DFT results

With r²SCAN+rVV10, we obtain for the band of the Si-O stretch of OH bonded to Si (the lower in wavenumber of 2 such; one mode per cell) at the reacting site after the step O-H* + O-MoOCl3* → (O)2MoOCl2* + HCl (earlier: MoOCl4 binds at O-H and loses Cl as HCl) on amorphous SiO2 surface model (OH coverage = 4.1 nm⁻²) (1.5 nm² per periodic cell) (remark: not checked against measurements; one small patch, and a learned potential made the glass; the product may have lower forms) an IR band intensity per simulation cell (electric field along the surface normal) of 0.1 km/mol.